* Nb2Be17 in R-3m, r2SCAN structure: HSE06 + Boltzmann transport with a constant mean free path (remark: the same calculation in r2SCAN missed its lab check) ordinary Hall coefficient R0 at 295 K in a weak field parallel to a (negative for electron-like carriers) 4.09 ×10⁻¹⁰ m³/C, ordinary weak-field Hall coefficient at 295 K with the field along the c axis (negative for electron-like carriers) 0.830 ×10⁻¹⁰ m³/C, ordinary ⟨RH⟩ (295 K, B → 0, orientation average) 3.00 ×10⁻¹⁰ m³/C
* the aqueous cleavage of the Si-O bond of Si(OH)2F-OSi(OH)3 (a cluster model of SiO2) by water (helped by F⁻), 3 further explicit waters, etchant at 1 mol/L, associative path: r2SCAN-D4/SMD//B3LYP-D4 (remark: this method missed its lab check; the change with temperature is unreliable) log10 of the pseudo-first-order Eyring rate constant per bond in s⁻¹ at 80 °C and 1 mol/L etchant 3.7
* AlN in P6₃mc, pure screw threading dislocation with b = [0001], b = [0001], line direction [0001], lowest-energy core found, dislocation dipole with 19 Å core separation: HSE06 on r2SCAN geometries (remark: this method missed its lab check) highest occupied electronic state referenced to the bulk valence band edge (bulk Eg = 5.59 eV) 0.96 eV, energy of the lowest empty state with respect to the top of the bulk valence band, at a bulk energy gap of 5.59 eV 4.46 eV
* hydroxylated α-cristobalite SiO₂(101) (single silanols, 4.9 OH/nm²), band of the antisymmetric Si-O stretch of O bonded to two Si (one mode per cell) at the reacting site after the step O-H* + Si(nPr)(OMe)3 → O-Si(nPr)(OMe)2* + MeOH, lateral cell size 1.6 nm²: r2SCAN+rVV10 (remark: not checked against measurements; the product may have lower forms) IR intensity per cell with the field normal to the surface 220 km/mol
* aqueous reaction of the singlet octahedral complex [InF₃(OH)(H₂O)₂]⁻ to give the singlet trigonal-bipyramidal complex [InF₃(OH)(H₂O)]⁻, liquid water as the balancing species: ωB97M-V/SMD//B3LYP-D4 with no outer waters (remark: not checked against measurements) standard Gibbs energy change (ΔG°, 25 °C) 5.4 kJ mol⁻¹
* In-Ga-Zn oxide (amorphous, 3:1:2 metal atomic ratio), O atom (bonded to 2 In and 2 Zn; 3.07 Å from the defect) at an O vacancy holding one H (charge -1; as H on metal; the missing O was bonded to 2 In, 1 Ga and 1 Zn; nearest metals Zn at 1.9 Å, Ga at 2.0 Å, In at 2.1 Å, In at 2.4 Å and Ga at 3.4 Å): HSE06 on r2SCAN geometries (remark: such values missed their lab check; a learned potential made the glass; it may ionize in a larger cell; metals trap two of the electrons, and in HSE06 such forms are almost never as stable as charge +1) oxygen-17 quadrupolar coupling C_Q -3.02 MHz
* β-Si₃N₄, H at an interstitial site adjacent to H at an interstitial site, charge -1, spin 1/2, about Cs symmetry, nucleus: Si with 4 N at 1.70 to 1.74 Å, 3.13 Å from the atom with the most spin: PBEsol on HSE06 geometries (remark: this charge is never the stable one; the isotropic part lacks core polarization) ²⁹Si isotropic hf coupling (Axx + Ayy + Azz)/3 -118 MHz, anisotropic part b of the silicon-29 hyperfine interaction (where A∥ = a + 2b) -5.76 MHz
* reaction cyclo[C(C(C)(CH))CHCHC(CH2)CHCH]* → cyclo[C(CC)CHCHC(CH2)CHCH]* + CH* on Ru(0001): r2SCAN+rVV10//rev-vdW-DF2 (remark: the same calculation in rev-vdW-DF2 missed its lab check) ETS − EIS, with the adsorbed reactant as initial state 0.94 eV
* (0001) surface of wurtzite CoO bearing 5.7 bridging OH groups per square nanometre, representing cobalt native oxide, reaction HfCl4 → HfCl4* (between the inhibitors) at a full inhibitor layer of aniline (bound by aniline + OH* → C6H6N* + H2O; 3.6 per nm²), cell footprint 1.40 nm², gas pressure set to 10 Pa: transition-state theory on rev-vdW-DF2//r2SCAN+rVV10 (remark: not checked against measurements; a lower path may exist; from a constrained structure, not a true saddle; the top may be a constrained point on the way into the layer; this method nearly closes the oxide's gap; with estimated vibrations) log10(r_net / s⁻¹) per site at 150 °C, competing reactions neglected -8.7, log10(r_net / s⁻¹) per site at 250 °C, competing reactions neglected -4.5, log10(r_net / s⁻¹) per site at 350 °C, competing reactions neglected -1.9
* transition state of the gas-phase abstraction WH2Cp2 + NH2 → WHCp2 + NH3, reaction path with spin multiplicity 2: ωB97X-D3(BJ) modulus of the imaginary frequency ω‡ 208 1/cm, tungsten–nitrogen interatomic distance for the additional bond joining the reactants 3.51 Å, MBO of the extra W–N bond between the two reactants 0.13, Hirshfeld charge of the first reactant fragment 0.07 e, α minus β electron population on the first reactant's atoms 0.19
* pre-reaction complex of the gas-phase oxidative addition RhCl(PF₃)₂ + CH₃OH → RhH(CH₃O)Cl(PF₃)₂, calculated as a singlet: PW6B95-D3(BJ)//ωB97X-D3(BJ) (remark: not checked against measurements) relative enthalpy at 298 K (vs. separated reactants) -106.4 kJ mol⁻¹
* InGaZnO4 (R3m) with Ta on 25% of the In sites (3.1×10²¹ cm⁻³), crystal with Ga and Zn in separate layers, periodic array of neutral dopants, at the undoped r2SCAN lattice, no spin-orbit coupling: TASK on r2SCAN geometries (remark: the same calculation in HSE06 missed its lab check; dopant states pin the Fermi level, so the carrier count is an estimate) electron optical mass parallel to c for the rigid-band host at equal carrier concentration 1.06 m_e, basal-plane (⊥ c) electron conductivity mass of the pristine host under equivalent rigid-band n-type doping 0.513 m_e
* TiO₂:Ca,F (rutile, 1 Ca_Ti + 2 F_O in 8 f.u.), energetically most favorable arrangement found, no external stress, P1 space group, axes of the rutile parent cell with a ≤ b, single-domain fixed-cell response at 0 K: r2SCAN+rVV10 with PBEsol's Born charges and ε∞ (remark: this method missed its lab check; undoped rutile TiO2 comes out much too soft) orientationally averaged static dielectric constant 68.7, total (electronic + ionic) dielectric constant along a 69.5, static εr along b 66.5, static dielectric constant along c 70.2
* interstitial O₂ in a-In₂O₃, at a void-edge site hosting molecular O₂ (S = 1) at q = 0, one O coordinated to In at 2.62 Å and the other to no metal: DD-PBE0 (remark: a learned potential made the glass; not checked against measurements, and a related check on crystals missed; one site in one model) U_eff -0.51 eV
* dissociation of an isolated SiH₃(CF₃) molecule into SiH₂(CF₃) and H⁻ upon capture of a free electron: ωB97M-V//ωB97X-D3(BJ) (remark: not checked against measurements) thermodynamic energy threshold E_thr at 0 K 3.21 eV
* D022 Al3Hf in I4/mmm, (100) top surface, current along [010], single crystal with fully diffuse surfaces, D022 structure: r2SCAN + a Boltzmann size-effect model (remark: not checked against measurements; its bulk resistivity comes from a calculation that missed its lab check) film resistivity ρ at t = 5 nm, T = 295 K 29.9 micro-ohm cm, film resistivity ρ at t = 10 nm, T = 295 K 20.2 micro-ohm cm, film resistivity ρ at t = 20 nm, T = 295 K 14.6 micro-ohm cm
* Si, substitutional Ni, total magnetic moment 0 μB for q = 0 and 1 μB for q = -1: r2SCAN (remark: the spin is unsure; the carrier changes its orbital on the way; such barriers missed their lab check, and real ones can be far lower) Marcus activation energy for electron capture by the defect in charge state 0 0.08 eV
* polar orthorhombic (Pca21) ZrO2 with Ga on 3.12% of the cation sites and Nb on 3.12% of the cation sites, stress-free, one quasi-random Zr30GaNbO64 cell, uniform polarization reversal through the tetragonal structure: HSE06 on r2SCAN+rVV10 geometries (remark: not checked against measurements) transition-state energy for polarization switching, relative to the initial polar state 25.1 meV per formula unit
* a-InGaZnO₄ (cooled at 3 K/ps) with interstitial Cl, charge -1, as a chloride ion, with Cl bonded to Ga at 2.47 Å, Zn at 2.79 Å, Zn at 2.81 Å: r2SCAN (remark: a learned potential made the glass) highest harmonic LVM wavenumber of the defect in a rigid host 224 1/cm, q_Bader of that Cl -0.70 e
* C_O in the TaC(001)/m-HfO₂(001)/TaC(001) stack, site coordinated to 2 Hf and 1 Ta, 1.3 Å from the electrode's surface plane at interface 1, 7.5×10¹³ cm⁻²: LAK (remark: one site in one model; the defect moves or rebonds away from this site; another form of the defect shifts it differently; only its sign was checked against measurements) electron barrier shift (positive for an increase in effective work function) 0.04 eV
* dissociation of adsorbed MoF₆ into adsorbed MoF₅ and F on Zn-precovered Mo(110) (14.3 Zn atoms per nm²), simulation cell of 1.12 nm² in the surface plane: r2SCAN+rVV10//rev-vdW-DF2 (remark: the same calculation in rev-vdW-DF2 missed its lab check on clean surfaces' barriers; DFT didn't follow the whole path) ETS − EIS, with the adsorbed reactant as initial state 0.79 eV, transition-state energy relative to the gas-phase reactant -1.58 eV
* the aqueous equilibrium [Fe(C3H4N2)(H2O)5]³⁺ ⇌ [Fe(C3H4N2)(OH)(H2O)4]²⁺ + H⁺, ligand, in any protonation state: pyrazole: r2SCAN-D4/SMD//B3LYP-D4 with 12 explicit outer waters (remark: the same calculation in ωB97M-V/SMD missed its lab check; the method's mean absolute error on like measurements is 2.6 log units) pK_a at 25 °C 0.1
* In-Ga-Zn oxide (amorphous, 4:1:1 metal atomic ratio), In atom (bonded to 6 O; 3.29 Å from the defect) at an O vacancy holding one H (charge -1; as H on metal; the missing O was bonded to 3 In and 1 Ga; nearest metals In at 1.6 Å, In at 1.7 Å, In at 2.5 Å, In at 3.3 Å and In at 3.4 Å): HSE06 on r2SCAN geometries (remark: such values missed their lab check, which had only other elements; a learned potential made the glass; it may ionize in a larger cell; metals trap two of the electrons, and in HSE06 such forms are almost never as stable as charge +1) C_Q(¹¹⁵In) -242 MHz
* SiO₂-covered Si(110) capped with HfO₂, Si dangling bond (backed by three Si, a centre of the Pb family) near the interface, 0.9 Å into the Si from interface 1, the upper (110) face of Si against SiO2, Fermi level at the VBM of Si, against H2 molecules: r2SCAN (remark: one site in one model; not checked against measurements) E_f from the H-passivated site, q = +1 0.59 eV, E_f from the H-passivated site, q = 0 0.68 eV, E_f from the H-passivated site, q = -1 1.68 eV